Computed values

Q: What does rev-vdW-DF2//r2SCAN+rVV10 give for bis(ethylcyclopentadienyl)ruthenium adsorbed on a full inhibitor layer of butanoic acid (bound by nPrCOOH → C4H7O2* + ½ H2; 6.3 per nm²), less one molecule per cell, on bare ruthenium(0001) (1.57 nm² cell) (remark: not checked against measurements)?
A: The adsorption energy of the intact molecule, negative when bound is -0.43 eV.

Q: What does r2SCAN + harmonic transition-state theory give for N_i migration in purple plague (Fm-3m, no. 225) (remark: not checked against measurements)?
A: The log10 diffusivity (m²/s, T = 100 °C) is -12.1, the log10 diffusivity (m²/s, T = 400 °C) is -9.8, the log10 diffusivity (m²/s, T = 800 °C) is -8.8, the apparent activation energy of the diffusion coefficient at 400 °C is 0.37 eV and the common logarithm of the diffusion frequency factor D₀ in m²/s at 400 °C is -7.0.

Task: estimate the CCSD(T)//ωB97X-D3(BJ) result for the gas-phase dissociation Rh(CO)(CNMe) → Rh(CNMe) + CO (CNMe: methyl isocyanide) (remark: not checked against measurements).
Answer: bond dissociation energy at 0 K 1.84 eV

Task: estimate the HSE result for Si on Hf's site in a stack of monoclinic HfO2(010) between W(110) electrodes with 5.6 more O per nm² (2.0 Å from the electrode's outer plane at interface 1, at a site bonded to 6 O, 9.4×10¹³ per cm²) (remark: one site in one model; includes another atom's leaving its site; includes a wider rearrangement of the stack; a hybrid's energy for a metal is a doubtful reference; not checked against measurements).
Answer: defect formation energy at the electrode's Fermi energy, with chemical potentials taken from Si and hcp Hf 2.97 eV

Task: estimate the r²SCAN result for the C self-interstitial neighboring the C self-interstitial in diamond (carbon) (charge +1, C2h symmetry, local vibrational mode: the 2nd highest of 5 found about its light atoms, shared by the defect's C and C) (remark: the defect has a further local mode, which wasn't calculated).
Answer: angle of the mode eigenvector to a ⟨111⟩ axis at the second of the defect's two carbon atoms 4 °

Task: estimate the r²SCAN result for interstitial Mo in Al8Mo3 (C2/m) (in an open site, not as a dumbbell, lowest such form found, cell with β = 101°).
Answer: relaxation volume in a 99-site supercell 29.3 Å³

Task: estimate the PBEsol on r2SCAN+rVV10 geometries result for a free-standing ZrO2 slab (parent phase: non-polar orthorhombic Pbcn, orientation: (001), cation layers: 6) (indexed on a 5.0 × 5.6 × 5.2 Å cell, with 1 H2O taken up on each face per 28 Å² cell) (remark: not checked against measurements).
Answer: parent-crystal ΔE vs. bulk monoclinic (P21/c) 159.5 meV per cation

Task: estimate the r²SCAN result for an O atom (bonded to 1 In, 1 Ga and 1 Zn; 3.16 Å from the defect) at interstitial H (charge -1; as a hydroxyl; nearest metals Ga at 2.4 Å, In at 2.5 Å, Zn at 2.7 Å, In at 2.9 Å and In at 3.0 Å) in reduced-density amorphous InGaZnO4 (ρ = 4.75 g cm⁻³) (remark: not checked against measurements; a learned potential made the glass; metals trap two of the electrons, and in HSE06 such forms are almost never as stable as charge +1; without the cell's charged background, about 0.2 eV higher per unit of positive charge; with the core hole its sign may differ).
Answer: initial-state O 1s binding energy relative to the average for oxygen in the defect-free film -0.15 eV and O 1s BE shift (initial state only, same atom, defective minus pristine) 0.20 eV

Task: estimate the r²SCAN result for ZnO (P63mc) with Sc on 2.78% of the Zn sites (1.2×10²¹ cm⁻³) (periodic array of neutral dopants, at the undoped r2SCAN lattice, no spin-orbit coupling) (remark: the same calculation in HSE06 missed its lab check).
Answer: Fermi energy referenced to the VBM 2.462 eV, blue shift of the absorption edge 1.367 eV, electron optical effective mass 0.473 m_e and Drude plasma frequency 1.85 eV

Q: What does ωB97X-D3(BJ) give for gaseous InMe2(O2CH)⁻ (doublet, rearranged, anion of: (formato)dimethylindium)?
A: The minimum internuclear distance r_min(In–C) is 2.203 Å and the minimum internuclear distance r_min(In–O) is 2.211 Å.

Q: What does r2SCAN+rVV10 give for a free-standing (110) film of 8 cation layers cut from monoclinic (P21/c) Hf0.5Zr0.5O2 (Hf and Zr in alternate planes, in-plane lattice relaxed, with areas as cut, bare) (remark: the same calculation in HSE06 missed its lab check; the k-mesh can miss a band edge)?
A: The ionisation potential from the bulk valence band maximum averaged over the two faces is 6.20 eV.

Task: estimate the rev-vdW-DF2//PBE0-D3(BJ) result for the gas-phase reaction Mo(N(CH3)2)4 → Mo(CH3NCH2)(N(CH3)2)2 + HN(CH3)2 (remark: not checked against measurements).
Answer: ΔrH(298 K) 157.7 kJ mol⁻¹

Task: estimate the r²SCAN result for La3TlC (Pm-3m, no. 221) (r2SCAN structure).
Answer: ballistic-limit conductance per cross-sectional area, current crossing the (001) plane 0.216 ×10¹⁵ S/m², ballistic-limit conductance per cross-sectional area, current crossing the (110) plane 0.217 ×10¹⁵ S/m² and ballistic-limit conductance per cross-sectional area, current crossing the (111) plane 0.219 ×10¹⁵ S/m²

Q: What does LAK on r2SCAN geometries give for an O atom (of a hydroxyl; neighbours In at 2.09 Å (which has 5 O), In at 2.28 Å (6 O); H at 0.977 Å; 0.98 Å from the defect) at interstitial H (charge +1; as a hydroxyl; nearest metals In at 2.4 Å, In at 2.6 Å, Ga at 2.7 Å, In at 3.1 Å and In at 3.3 Å) in amorphous indium gallium zinc oxide with an atomic ratio of In:Ga:Zn = 2:2:1 (remark: such values missed their lab check; a learned potential made the glass; includes a lasting rearrangement of the glass; the sign means little, as η is near 1)?
A: The ¹⁷O QCC (C_Q) is 5.48 MHz and the asymmetry ηQ of the quadrupole coupling tensor is 0.99.

Task: estimate the PBEsol on r2SCAN+rVV10 geometries result for an unsupported (110) slab of rutile TiO2 (space group P42/mnm) containing 4 cation layers (at +2% biaxial strain, bare) (remark: not checked against measurements; these methods wrongly put other TiO2 phases below rutile).
Answer: energy relative to the bulk rutile (P42/mnm) phase without strain 217.6 meV per cation and energy of the equally strained crystal that it was cut from relative to the bulk rutile (P42/mnm) phase without strain 50.3 meV per cation

Q: What does r2SCAN+rVV10 give for the reaction BuCCH → C6H9* + H* (by C-H scission, opening one of the surface's Si-O bonds; BuCCH = 1-hexyne) on amorphous SiO2 surface with an OH density of 4.1 nm⁻² (1.45 nm² cell) (remark: one patch of a glass that a learned potential made; the slab has a lower form)?
A: The dTS(H–O) of the bond formed in the reaction is 1.33 Å, the dTS(C–Si) of the bond formed in the reaction is 1.94 Å, the dTS(C–H) of the bond cleaved in the reaction is 1.26 Å, the dTS(O–Si) of the bond cleaved in the reaction is 1.90 Å and the TS imaginary frequency (lower bound) is 933 cm⁻¹.

Q: What does transition-state theory on rev-vdW-DF2//r2SCAN+rVV10 give for the ligand transfer F* + SiCl2(CH3)2 → Cl* + SiFCl(CH3)2, which hands Cl to a top Zn atom (originally bonded to 5 F) on ZnF2 surface with (110) orientation (1.65 nm² cell) (remark: r2SCAN+rVV10 missed its lab check on barriers)?
A: The lg(r/s⁻¹) per free surface site at 150 °C, starting from the gas at a pressure of 1 Torr is 0.5, the lg(r/s⁻¹) per free surface site at 250 °C, starting from the gas at a pressure of 1 Torr is 0.4, the lg(r/s⁻¹) per free surface site at 350 °C, starting from the gas at a pressure of 1 Torr is 0.4, the log10(k/s⁻¹) from the adsorbed state at 150 °C is 2.3, the log10(k/s⁻¹) from the adsorbed state at 250 °C is 4.2 and the log10(k/s⁻¹) from the adsorbed state at 350 °C is 5.4.

Task: estimate the PBEsol + Boltzmann transport with a constant mean free path result for TaRuP (Pnma) (r2SCAN structure, axes b < a < c) (remark: the same calculation in r2SCAN missed its lab check; a component's sign depends on the scattering that is assumed; so anisotropic that a polycrystal's value can lie far from the mean).
Answer: initial slope dρ_H/dB of the ordinary Hall resistivity for B ∥ a at 295 K (negative if electron-like) 11.3 ×10⁻¹⁰ m³/C, ordinary RH at 295 K (H ∥ b, low-field limit, negative if electron-like) -4.40 ×10⁻¹⁰ m³/C, ordinary part of the weak-field Hall coefficient at 295 K for H//c (RH < 0 if electron-like) -7.90 ×10⁻¹⁰ m³/C and ordinary Hall coefficient R0 in the weak-field limit at 295 K, averaged over directions (negative for electron-like carriers) -0.341 ×10⁻¹⁰ m³/C

Task: estimate the r2SCAN-D4//ωB97X-D3(BJ) result for the gas-phase dissociative electron attachment e⁻ + ZnCl2 → ZnCl + Cl⁻ (remark: not checked against measurements).
Answer: thermochemical reaction threshold ΔE(0 K) 0.79 eV

Task: estimate the ωB97M-V/C-PCM//B3LYP-D4 result for the breaking of the In-As bond in a cluster model of InAs, In(OH)2(H2O)-AsH2, on reaction with HF in the aqueous phase (3 further explicit waters, etchant at 1 mol/L, an alternative to the lowest path found, a path on which the metal first binds the new group) (remark: this method missed its lab check; the metal has fewer neighbors than in many solids, so may react far more easily than its film; the metal may hold too few waters; ωB97M-V's barriers on metals are below measured ones).
Answer: Gibbs free energy barrier at 25 °C (largest rise from the reactants or any preceding minimum) 115.7 kJ mol⁻¹

Task: estimate the PBE0-D3(BJ) result for the gas-phase reaction V(NtBu)Me3 → V(NtBu)Me2 + Me.
Answer: V-C bond distance to the departing ligand in the reactant complex 2.014 Å, total Wiberg-Mayer bond index to the leaving ligand 0.87, compliance-based force constant of the bond that breaks 207 N/m, q_Bader(LG), reactant (LG = leaving group) -0.43 e and electronic dissociation energy with fragments kept at their geometries in the reactant 282 kJ mol⁻¹

Q: What does r2SCAN+rVV10 give for a full inhibitor layer of methanethiol (bound by MeSH + OH* → CH3S* + H2O) on amorphous HfO2 surface with an OH density of 6.7 nm⁻² (1.19 nm² cell, 3.3 molecules per nm²) (remark: one patch of a glass that a learned potential made)?
A: The mean d_S-Hf at the adsorbate-surface interface is 2.65 Å, the mean Q_Bader of a molecule's largest adsorbed fragment is -0.59 e and the Δμ per cell vs. the uninhibited surface (positive for positive end outward) is -0.26 e Å.

Task: estimate the r2SCAN on r2SCAN+rVV10 geometries result for one He atom in phosphosilicate glass with one P to eight Si (modelled as Si32P4O74) (at one cell's bottleneck, in a ring of 12 Si, 1 P and 13 O atoms, centred 2.22 Å from the nearest atom of the undisturbed glass, closest contact He to O 2.33 Å) (remark: not checked against measurements; the glass is a bond-switching model).
Answer: bottleneck energy of the easiest permeation path through the glass, relative to the permeant in vacuum 0.25 eV and diffusion energy barrier ΔE_diff (top of the easiest pathway through the glass, with the lowest-energy site as zero) 0.25 eV

Q: What does ωB97X-D3(BJ) give for gaseous HfCp(OMe)2⁺ (singlet, cation of: (cyclopentadienyl)dimethoxohafnium)?
A: The Hf Hirshfeld charge is 0.98 e, the Hirshfeld charge on the Cp ligand is 0.21 e and the Hirshfeld charge summed over the atoms of a single methoxo ligand is -0.10 e.